DFT results

r2SCAN meta-GGA run on rhombohedral CsCl2F (R3m, no. 160) finished: net magnetic moment = 0.00 μB/atom
r²SCAN+rVV10 run on orthorhombic Y3Te2Se2 (Cmmm, no. 65) finished: spin polarisation of the current, negative for the minority spin = 0.00 %, root-mean-square Fermi velocity = 6.73 10⁵ m/s, lowest plasma frequency of any direction = 2.96 eV, resistivity times mean free path = 30.4 10⁻¹⁶ Ω m², resistivity times mean free path, along the best axis = 27.4 10⁻¹⁶ Ω m², resistivity times mean free path, along the worst axis = 35.4 10⁻¹⁶ Ω m²